Crystal	Space group	System	Method	Remark	Result
orthorhombic ordered Fe2Ga0.5Al0.5Sn	Pmmm	-	MACE-MPA-0 (machine-learned potential)	doubtful: it relaxed to a cell whose proportions differ from the given one's by over 8%	softest optical mode frequency at q = 0 (negative if unstable) 15.23 cm^-1
tetragonal YScGa2N4	P4mm	-	MACE-MPA-0 (machine-learned potential)	-	softest optical mode frequency at q = 0 (negative if unstable) -264.8 cm^-1
Ta2TiCN2	Ama2	-	GGA-PBEsol	-	softest optical mode frequency at q = 0 (negative if unstable) 112.5 cm^-1; electron-phonon interaction constant lambda 0.788; electron mean free path λ (300 K) 3.186 nm
2H-YCuO2	-	+1% (0001) biaxial strain	GGA-PBEsol	-	softest optical mode frequency at q = 0 (negative if unstable) 37.27 cm^-1; average high-frequency dielectric constant 5.044; long-wavelength refractive index n∞ averaged over polarisation directions 2.246; signed birefringence (nε − nω) -0.137
trigonal SiGe4C	P3m1	-	r²SCAN	-	softest optical mode frequency at q = 0 (negative if unstable) 69.89 cm^-1
tetragonal CuAuCdGeTe4	I-4	lattice parameters set to CuAuCdSiTe4 values	PET-OMAD-S (machine-learned potential)	-	softest optical mode frequency at q = 0 (negative if unstable) 24.66 cm^-1
orthorhombic ordered Cs0.5Rb0.5NaTiO3	Amm2	ε_[100] = +2.4%, uniaxial	r²SCAN	-	softest optical mode frequency at q = 0 (negative if unstable) 43.59 cm^-1; average high-frequency dielectric constant 3.314; long-wavelength refractive index n∞ averaged over polarisation directions 1.820
orthorhombic In2PdClBr3	Amm2	-	GGA-PBEsol	-	softest optical mode frequency at q = 0 (negative if unstable) 35.58 cm^-1
La2Ge2Se	R-3m	at 2 GPa	PET-OMAD-S (machine-learned potential)	-	softest optical mode frequency at q = 0 (negative if unstable) 89.04 cm^-1
cubic MgPtCuTl	F-43m	-	GGA-PBEsol	-	softest optical mode frequency at q = 0 (negative if unstable) 78.33 cm^-1
tetragonal HfRhPtMg	I-4m2	-	GGA-PBEsol	-	softest optical mode frequency at q = 0 (negative if unstable) 125.6 cm^-1; phonon resistivity ρph perpendicular to c at room temperature 29.47 micro-ohm cm; phonon contribution to the c-axis resistivity at room temperature 3.881 micro-ohm cm; electron-phonon interaction constant lambda 0.172; electron mean free path λ (300 K) 16.47 nm
Na2O	Fm-3m	-	GGA-PBEsol	-	softest optical mode frequency at q = 0 (negative if unstable) 238.3 cm^-1; directionally averaged lattice thermal conductivity κL at room temperature 8.027 W m⁻¹ K⁻¹; average lattice thermal conductivity of the isotopically pure crystal at room temperature 8.028 W m⁻¹ K⁻¹
tetragonal Nb3Au2	I4/mmm	+1.2% (001) biaxial strain	GGA-PBEsol	-	softest optical mode frequency at q = 0 (negative if unstable) 96.54 cm^-1
orthorhombic TiAl2	Cmmm	-2% (100) biaxial strain	HSE03	-	softest optical mode frequency at q = 0 (negative if unstable) 222.5 cm^-1
monoclinic Rb2SnMg2Te4	C2/m	-	PET-OMAD-S (machine-learned potential)	-	softest optical mode frequency at q = 0 (negative if unstable) 41.03 cm^-1
RbNaSc2S4	P-6m2	-	GGA-PBEsol	-	softest optical mode frequency at q = 0 (negative if unstable) 54.84 cm^-1; average high-frequency dielectric constant 6.069; long-wavelength refractive index n∞ averaged over polarisation directions 2.463; signed birefringence (nε − nω) -0.381
monoclinic KMgCuS2	P2/c	pressurized to 4.5 GPa	HISS	-	softest optical mode frequency at q = 0 (negative if unstable) 46.95 cm^-1
rhombohedral TaSe2	R-3m	+1% (0001) biaxial strain	rVV10	-	softest optical mode frequency at q = 0 (negative if unstable) 133.8 cm^-1
hexagonal CsSrCO3F	P-6m2	+1.5% (11-20) biaxial strain	r²SCAN+D3(BJ)-ATM	-	softest optical mode frequency at q = 0 (negative if unstable) 87.00 cm^-1; average high-frequency dielectric constant 2.432; long-wavelength refractive index n∞ averaged over polarisation directions 1.559
Zr4Ru	I4/m	-	GGA-PBEsol	-	softest optical mode frequency at q = 0 (negative if unstable) 91.58 cm^-1
cubic PtGe2	Fm-3m	lattice parameters set to PtSn2 values	HSE03	-	softest optical mode frequency at q = 0 (negative if unstable) 77.25 cm^-1
trigonal Hf2ZrSe2Te4	P3m1	under uniaxial strain of +1.6% in the [11-20] direction, other dimensions fixed	rVV10	-	softest optical mode frequency at q = 0 (negative if unstable) 16.38 cm^-1
tetragonal TiIn3	I4/mmm	-	HSE12s	-	softest optical mode frequency at q = 0 (negative if unstable) 78.69 cm^-1
cubic HfIr3	Pm-3m	+2.25% shear, axes [001] and [110]	r²SCAN	-	softest optical mode frequency at q = 0 (negative if unstable) 125.3 cm^-1